DFT results

We ran r²SCAN on the zirconium tungsten carbide Zr2W2C3 (C2/m) and found that its energy of formation is -0.59 eV per atom.
When the gadolinium platinum arsenide GdPtAs (P6_3/mmc) is calculated with r²SCAN, the energy of formation is -1.36 eV per atom.
We ran r²SCAN on the magnesium cobalt phosphide MgCo4P2 (P4_2/mnm) and found that its energy of formation is -0.38 eV per atom.
When the barium iridium phosphide BaIrP (Cmce) is calculated with r²SCAN, the energy of formation is -1.11 eV per atom.
When C4H6HgN8S2 (P2_1/c) is calculated with r²SCAN+rVV10, the energy of formation is 0.12 eV per atom.
When CoPt14Zn intermetallic (Amm2) is calculated with r²SCAN, the energy of formation is -0.09 eV per atom.
When (NH4)2PO3F (Pna21) is calculated with r²SCAN+rVV10, the energy of formation is -1.19 eV per atom.
When LaPdCu2Ga2 (Cmmm) is calculated with r²SCAN, the energy of formation is -0.49 eV per atom.
When the francium lithium aluminum phosphide Fr2LiAlP2 (Ibam) is calculated with r²SCAN+rVV10, the energy of formation is -0.74 eV per atom.
We ran r²SCAN+U on NiAs2O6 (P-31m) and found that its energy of formation is -1.42 eV per atom.
When Sr4Pd3Pt intermetallic (Pmm2) is calculated with r²SCAN, the energy of formation is -0.68 eV per atom.
We ran r²SCAN on PuGeF7 (P2_1) and found that its energy of formation is -3.33 eV per atom.
We ran r²SCAN on the calcium ruthenium boride CaRuB4 (Cmmm) and found that its energy of formation is -0.44 eV per atom.
When Fe4Pd5Au intermetallic (P4/mmm) is calculated with r²SCAN, the energy of formation is -0.12 eV per atom.
We ran r²SCAN+rVV10 on Cs2AuTaS4 (Fddd) and found that its energy of formation is -1.20 eV per atom.
We ran r²SCAN on HfVIrAl intermetallic (F-43m) and found that its energy of formation is -0.84 eV per atom.